ilmenite-type magnesium metasilicate, indium on the silicon site (In_Si), site fraction 1/8 by rVV10 => total spin magnetic moment of the cell 0.999 Bohr magnetons, maximum local spin moment 0.086 Bohr magnetons
C₃N (Cmmm, No. 65), sulfur on the nitrogen site (S_N), with 25% sulfur by TASK => total spin magnetic moment of the cell 0.977 Bohr magnetons, maximum local spin moment 0.481 Bohr magnetons
potassium indium tungstate (P-3m1, No. 164), neutral interstitial hydrogen (Hᵢ), calculated in a cell of 36 atoms by r²SCAN (remark: doubtful: the cell isn't fully relaxed) => total spin magnetic moment of the cell 1 Bohr magnetons, maximum local spin moment 0.364 Bohr magnetons
FrNa2P (Pmmn), neutral Fr vacancy, 32-atom cell by GGA-PBEsol (remark: doubtful: the moment doesn't fit the electron count, so bands are partly filled on this k-mesh) => total spin magnetic moment of the cell 0.852 Bohr magnetons, maximum local spin moment 0.116 Bohr magnetons
InGa6P5As2 (R3m), neutral P vacancy (site 1 of 5), 42-atom cell by r2SCAN+D3(BJ) (remark: doubtful: the moment doesn't fit the electron count, so bands are partly filled on this k-mesh) => total spin magnetic moment of the cell 0.875 Bohr magnetons, maximum local spin moment 0.096 Bohr magnetons
NaLa₂FeO₆ (R-3, No. 148), cobalt on the iron site (Co_Fe), site fraction 1/4 by optB86b-vdW+U => total spin magnetic moment of the cell 11 Bohr magnetons, maximum local spin moment 2.848 Bohr magnetons
niobium oxide arsenate (P4/n, No. 85), hafnium on the niobium site (Hf_Nb), site fraction 1/4 by r²SCAN => total spin magnetic moment of the cell 1 Bohr magnetons, maximum local spin moment 0.646 Bohr magnetons
Hf2TiCrN4 (I-4m2), W substituting for Cr, 1 in 4 by r2SCAN+rVV10 (remark: doubtful) => total spin magnetic moment of the cell 9.125 Bohr magnetons
rhombohedral barium titanate, rubidium on the barium site (Rb_Ba), site fraction 1/9 by N12 (remark: doubtful) => total spin magnetic moment of the cell 0.999 Bohr magnetons
CsRbAgSb (P21/m), neutral Sb vacancy, 32-atom cell by r²SCAN (remark: doubtful: the moment doesn't fit the electron count, so bands are partly filled on this k-mesh) => total spin magnetic moment of the cell 0.744 Bohr magnetons, maximum local spin moment 0.043 Bohr magnetons
RbLaTl₂Br₆ (R3, No. 146), selenium on the bromine site (Se_Br) (2-fold site), with 8.33% selenium by r2SCAN+SOC => total spin magnetic moment of the cell 0.988 Bohr magnetons, maximum local spin moment 0.342 Bohr magnetons, largest orbital moment magnitude on any atom 0.020 Bohr magnetons
β-cobalt pyrophosphate, bismuth on the cobalt site (Bi_Co), site fraction 1/6 by GGA-PBEsol => total spin magnetic moment of the cell 14 Bohr magnetons, maximum local spin moment 2.467 Bohr magnetons
HgZn₄Te₅ (I-4m2, No. 119), bismuth on the tellurium site (Bi_Te) (site 1 of 3), site fraction 1/25 by r2SCAN+D3(BJ) (remark: doubtful) => total spin magnetic moment of the cell 0.284 Bohr magnetons, maximum local spin moment 0.044 Bohr magnetons
NbVO₅ (P4/nmm, No. 129), neutral interstitial vanadium, calculated in a cell of 28 atoms by GGA-PBEsol (remark: doubtful: the moment doesn't fit the electron count, so bands are partly filled on this k-mesh) => total spin magnetic moment of the cell 2.414 Bohr magnetons, maximum local spin moment 1.127 Bohr magnetons
Sr₃SbBr₃ (Pm-3m, No. 221), tin on the antimony site (Sn_Sb), site fraction 1/4 by r²SCAN => total spin magnetic moment of the cell 0.997 Bohr magnetons, maximum local spin moment 0.253 Bohr magnetons
La₂NiGeO₆ (C2/m, No. 12), neutral interstitial lithium (Liᵢ), calculated in a cell of 30 atoms by r²SCAN (remark: not the ground state) => total spin magnetic moment of the cell 5 Bohr magnetons, maximum local spin moment 1.477 Bohr magnetons
C40 chromium disilicide (P6₂22, No. 180), tellurium on the silicon site (Te_Si), site fraction 1/18 by LDA => total spin magnetic moment of the cell 1.937 Bohr magnetons, maximum local spin moment 0.435 Bohr magnetons
beryllium telluride (F-43m, No. 216), germanium on the tellurium site (Ge_Te), site fraction 1/27 by TASK => total spin magnetic moment of the cell 2 Bohr magnetons, maximum local spin moment 0.280 Bohr magnetons
lithium triniobate (P1, No. 1), neutral oxygen vacancy (V_O) (site 4 of 8), calculated in a cell of 36 atoms by r²SCAN => total spin magnetic moment of the cell 2 Bohr magnetons
BaTiS₄ (C2/c, No. 15), niobium on the titanium site (Nb_Ti), site fraction 1/8 by optPBE-vdW => total spin magnetic moment of the cell 1.003 Bohr magnetons, maximum local spin moment 0.494 Bohr magnetons
TiFeCo₄ (F-43m, No. 216) by r²SCAN (remark: doubtful) => total spin magnetic moment of the cell 34.22 Bohr magnetons, maximum local spin moment 3.102 Bohr magnetons
TaNb2MoS8 (P-6m2), Sc substituting for Ta, 1 in 4 by MS-PBEl (remark: doubtful) => total spin magnetic moment of the cell 6.913 Bohr magnetons
beta-OsP4 (P-1), S substituting for P (site 4 of 6), 1 in 36 by LDA (remark: doubtful: the moment doesn't fit the electron count, so bands are partly filled on this k-mesh) => total spin magnetic moment of the cell 0.862 Bohr magnetons, maximum local spin moment 0.176 Bohr magnetons
Rb₃KNa₂Bi₂ (P3m1, No. 156), selenium on the bismuth site (Se_Bi) (site 1 of 2), site fraction 1/8 by HSE => total spin magnetic moment of the cell 1 Bohr magnetons, maximum local spin moment 0.010 Bohr magnetons
β-gallium selenide (P6₃/mmc, No. 194), beryllium on the gallium site (Be_Ga), with 6.25% beryllium by HLE17 (remark: doubtful) => total spin magnetic moment of the cell 0.463 Bohr magnetons, maximum local spin moment 0.038 Bohr magnetons
Cu₂CdSnSe₃Te (Cm, No. 8), nickel on the copper site (Ni_Cu), with 25% nickel by GGA-PBEsol (remark: doubtful) => total spin magnetic moment of the cell 0.491 Bohr magnetons, maximum local spin moment 0.315 Bohr magnetons
Ga₆NP₅ (P3m1, No. 156), neutral phosphorus vacancy (V_P) (site 5 of 5), calculated in a cell of 48 atoms by HISS (remark: doubtful) => total spin magnetic moment of the cell 1 Bohr magnetons
Mn₂GeS₄ (I4₁/amd, No. 141), nitrogen on the sulfur site (N_S), site fraction 1/16 by HSE => total spin magnetic moment of the cell 29.64 Bohr magnetons, maximum local spin moment 3.967 Bohr magnetons
ScInO₃ (R3, No. 146), germanium on the indium site (Ge_In) (site 1 of 2), site fraction 1/8 by SCAN+rVV10 (remark: doubtful) => total spin magnetic moment of the cell 0.407 Bohr magnetons, maximum local spin moment 0.031 Bohr magnetons
MgIn₂SnO₆ (R3, No. 146), neutral tin vacancy (V_Sn), calculated in a cell of 40 atoms by MS-B86bl => total spin magnetic moment of the cell 4.002 Bohr magnetons, maximum local spin moment 0.591 Bohr magnetons
Ba₂UMnO₆ (Fm-3m, No. 225), neutral manganese vacancy (V_Mn), calculated in a cell of 40 atoms by r²SCAN => total spin magnetic moment of the cell 13 Bohr magnetons, maximum local spin moment 3.658 Bohr magnetons
chalcopyrite AgInS2 (I-42d), Ta substituting for Ag, 1 in 10 by DSH (remark: doubtful) => total spin magnetic moment of the cell 2 Bohr magnetons